Compound & Symmetry & Case & Functional & Remark & Result \\
\hline
tetragonal HfTiMoNi & P4mm & (110) surface plane, 6.7 Å film & HSE06 & doubtful: it includes the strain energy of another functional's geometry & surface energy per unit area 2.22 J m-2 \\
MgYSc4Se8 & R3m & neutral Mg-on-Se antisite (next to 1 Mg and 3 Sc), 28-atom cell, from the pure elements & SevenNet-l3i5 (machine-learned potential) & - & formation enthalpy 4.50 eV \\